First-principles data

amorphous hydrogenated silicon-rich nitride (SiN:H) with 13 atomic percent hydrogen (simulation cell Si$_{52}$N$_{56}$H$_{16}$), reaction Si-N + H2 → Si-H + H-N of one molecule with one Si-N bond, at one 1.79 Å bond picked as typical, with the attacked Si bonded to 1 H, 2 N and 1 Si, and the leaving N to 3 Si at angles of 108° and 115° to the bond by rev-vdW-DF2 on r2SCAN+rVV10 geometries (remark: not checked against measurements; the glass is a bond-switching model) -> energy of the molecule beside the bond before it reacts (relative to the free gas and the empty glass) 0.62 eV
porous low-k organosilicate glass (SiCOH) with two methyl groups per three Si atoms (simulated as Si$_{27}$C$_{18}$O$_{45}$H$_{54}$), reaction Si-O + NH3 → Si-NH2 + H-O of one molecule with one Si-O bond, scissile bond of 1.64 Å chosen to give a low-energy transition structure, attacked Si center bearing 3 O and 1 C, departing O 2-fold coordinated by Si with a bond angle of 131° by rev-vdW-DF2 on r2SCAN+rVV10 geometries (remark: not checked against measurements; the glass is a bond-switching model) -> energy of the molecule beside the bond before it reacts (relative to the free gas and the empty glass) -0.27 eV
amorphous HfSiO4, reaction Hf-O + H2 → Hf-H + H-O of one molecule with one Hf-O bond, at one 2.07 Å bond picked as typical, with the attacked Hf bonded to 6 O, and the leaving O to 1 Si and 2 Hf at angles of 100° and 141° to the bond by r2SCAN on r2SCAN+rVV10 geometries (remark: not checked against measurements; a learned potential made the glass; the search is unsure in glasses with a metal) -> energy of the molecule beside the bond before it reacts (relative to the free gas and the empty glass) 0.28 eV
densified amorphous SiO2, reaction Si-O + HF → Si-F + H-O of one molecule with one Si-O bond, at one 1.64 Å bond picked for a low product, with the attacked Si bonded to 4 O, and the leaving O to 2 Si at an angle of 123° to the bond by rev-vdW-DF2 on r2SCAN+rVV10 geometries (remark: not checked against measurements; the glass is a bond-switching model) -> energy of the molecule beside the bond before it reacts (relative to the free gas and the empty glass) 0.19 eV
a-HfO$_2$, reaction Hf-O + H2O → Hf-OH + H-O of one molecule with one Hf-O bond, one scissile bond of 2.08 Å selected for a low-lying transition state, with 6 O around the target Hf and 3 Hf around the leaving O, whose other bonds are at 106° and 147° to it by r2SCAN on r2SCAN+rVV10 geometries (remark: not checked against measurements; a learned potential made the glass; other bonds change too; the search is unsure in glasses with a metal) -> energy of the molecule beside the bond before it reacts (relative to the free gas and the empty glass) -1.03 eV
borophosphosilicate glass with three B and two P to 14 Si (modelled as Si28B6P4O75), reaction Si-O + HF → Si-F + H-O of one molecule with one Si-O bond, at one 1.61 Å bond picked for a low product, with the attacked Si bonded to 4 O, and the leaving O to 1 B and 1 Si at an angle of 130° to the bond by PBE0-D3(BJ) on r2SCAN+rVV10 geometries (remark: not checked against measurements; the glass is a bond-switching model) -> energy of the molecule beside the bond before it reacts (relative to the free gas and the empty glass) -0.18 eV
amorphous Zn2SiO4, reaction Si-O + HF → Si-F + H-O of one molecule with one Si-O bond, at one 1.65 Å bond picked as typical, with the attacked Si bonded to 4 O, and the leaving O to 1 Si and 2 Zn at angles of 117° and 134° to the bond by PBE0-D3(BJ) on r2SCAN+rVV10 geometries (remark: not checked against measurements; a learned potential made the glass; the search is unsure in glasses with a metal) -> energy of the molecule beside the bond before it reacts (relative to the free gas and the empty glass) -0.01 eV
amorphous SiOCN with 11% H (modelled as Si40O40N18C10H14), reaction Si-C + H2O → Si-OH + H-C of one molecule with one Si-C bond, at one 1.88 Å bond picked as typical, with the attacked Si bonded to 2 O, 1 N and 1 C, and the leaving C to 2 H and 2 Si at angles of 106°, 106° and 129° to the bond by r2SCAN on r2SCAN+rVV10 geometries (remark: not checked against measurements; the glass is a bond-switching model) -> energy of the molecule beside the bond before it reacts (relative to the free gas and the empty glass) -0.22 eV
hydrogenated amorphous silicon carbonitride (SiCN:H) with 39% H (modelled as Si36N22C28H54), reaction Si-C + NH3 → Si-NH2 + H-C of one molecule with one Si-C bond, at one 1.92 Å bond picked for a low transition state, with the attacked Si bonded to 2 N and 2 C, and the leaving C to 1 H and 3 Si at angles of 93°, 102° and 146° to the bond by r2SCAN on r2SCAN+rVV10 geometries (remark: not checked against measurements; the glass is a bond-switching model) -> energy of the molecule beside the bond before it reacts (relative to the free gas and the empty glass) -0.26 eV
organosilicate glass (SiCOH) with CH2 as a quarter of its bridges (modelled as Si32C16O48H32), reaction Si-C + H2 → Si-H + H-C of one molecule with one Si-C bond, at one 1.88 Å bond picked for a low transition state, with the attacked Si bonded to 1 O and 3 C, and the leaving C to 2 H and 2 Si at angles of 107°, 108° and 117° to the bond by r2SCAN on r2SCAN+rVV10 geometries (remark: not checked against measurements; the glass is a bond-switching model) -> energy of the molecule beside the bond before it reacts (relative to the free gas and the empty glass) 0.09 eV
amorphous Si4O5N2, reaction Si-O + H2O → Si-OH + H-O of one molecule with one Si-O bond, at one 1.67 Å bond picked for a low product, with the attacked Si bonded to 3 O and 1 N, and the leaving O to 2 Si at an angle of 91° to the bond by r2SCAN on r2SCAN+rVV10 geometries (remark: not checked against measurements; a learned potential made the glass) -> energy of the molecule beside the bond before it reacts (relative to the free gas and the empty glass) -0.48 eV
amorphous silicon oxycarbide with 9% C and no H (modelled as Si42C10O64), reaction Si-O + HF → Si-F + H-O of one molecule with one Si-O bond, at one 1.63 Å bond picked as typical, with the attacked Si bonded to 4 O, and the leaving O to 2 Si at an angle of 134° to the bond by r2SCAN+rVV10 (remark: not checked against measurements; the glass is a bond-switching model) -> energy of the molecule beside the bond before it reacts (relative to the free gas and the empty glass) -0.45 eV
a-Si$_3$N$_4$, reaction Si-N + H2 → Si-H + H-N of one molecule with one Si-N bond, scission of a representative 1.75 Å bond, with 4 N around the attacked silicon and 3 Si around the leaving nitrogen, whose other bonds lie 113° and 123° from it by r2SCAN+rVV10 (remark: not checked against measurements; a learned potential made the glass) -> energy of the molecule beside the bond before it reacts (relative to the free gas and the empty glass) 0.96 eV
borosilicate glass with four B to 15 Si (modelled as Si30B8O72), reaction B-O + HF → B-F + H-O of one molecule with one B-O bond, at one 1.37 Å bond picked for a low transition state, with the attacked B bonded to 3 O, and the leaving O to 1 B and 1 Si at an angle of 124° to the bond by r2SCAN+rVV10 (remark: not checked against measurements; the glass is a bond-switching model) -> energy of the molecule beside the bond before it reacts (relative to the free gas and the empty glass) -0.59 eV
a-Si$_2$N$_2$O, reaction Si-N + HBr → Si-Br + H-N of one molecule with one Si-N bond, attack at Si bearing 1 O and 3 N, on one 1.87 Å bond picked for its low-lying product, the leaving N shared by 3 Si at 89° and 153° to the bond by PBE0-D3(BJ) on r2SCAN+rVV10 geometries (remark: not checked against measurements; a learned potential made the glass) -> energy of the molecule beside the bond before it reacts (relative to the free gas and the empty glass) 0.23 eV
amorphous TiO2, reaction Ti-O + HF → Ti-F + H-O of one molecule with one Ti-O bond, at one 1.79 Å bond picked for a low product, with the attacked Ti bonded to 5 O, and the leaving O to 2 Ti at an angle of 138° to the bond by r2SCAN+rVV10 (remark: not checked against measurements; a learned potential made the glass; other bonds change too; the search is unsure in glasses with a metal) -> energy of the molecule beside the bond before it reacts (relative to the free gas and the empty glass) -0.37 eV